crystal & symmetry & system & functional & remark & maximum zone-center phonon frequency (no LO-TO splitting) [cm-1] \\
\hline
ordered ZnS$_{0.5}$Se$_{0.5}$ & #115 & (001) in-plane biaxial strain of -0.8% & PBEsol & without LO-TO splitting & 290 \\